Simulation summary

| formula | space group | case | method | remark | result |
|---|---|---|---|---|---|
| 4H-SiC | - | substitutional F on the C site neighboring a C-on-Si antisite, on the hexagonal site of Si and the quasi-cubic site of C, net spin 0 μB at charge +3 and 1 μB at charge +2, in a metastable form at charge +3 | DD-r2SCAN + one-dimensional multiphonon theory with HSE06 coupling | the repulsion is overstated; such values missed their lab check badly, and real capture can be far faster | hole capture cross-section σp at room temperature via direct multiphonon emission, defect charge q = +2 before capture 5.8e-22 cm² |
| 3C-GaP | - | substitutional Ir on the Ga site, net spin 1 μB at charge +1 and 0 μB at charge 0 | HISS + one-dimensional multiphonon theory with HSE06 coupling | the spin is unsure; a lower electronic state was found; from an extrapolated curve; such values missed their lab check badly, and real capture can be far faster | hole capture cross-section σp at room temperature via direct multiphonon emission, defect charge q = 0 before capture 1.1e-17 cm² |
| alpha-GaN | - | Ga vacancy defect neighboring substitutional S on the N site, net spin 3 μB at charge +1 and 2 μB at charge 0, in a metastable form at charge 0 | HISS + one-dimensional multiphonon theory with HSE06 coupling | the spin is unsure; such values missed their lab check badly, and real capture can be far faster | hole capture cross-section σp at room temperature via direct multiphonon emission, defect charge q = 0 before capture 6.6e-18 cm² |
| ordered Hf0.5Zr0.5O2 | Pc, #7 | substitutional C on the O site, on the O site with 2 Hf + 2 Zr neighbours at a mean 2.19 Å, net spin 0 μB at charge +4 and 1 μB at charge +3, in a metastable form at charge +4 | r2SCAN + one-dimensional multiphonon theory with HSE06 coupling | it has rearranged away from the named sites; the host also self-traps holes; the repulsion is overstated; depends on where the coupling is taken; such values missed their lab check badly, and real capture can be far faster | hole capture cross-section σp at room temperature via direct multiphonon emission, defect charge q = +3 before capture 1.6e-18 cm² |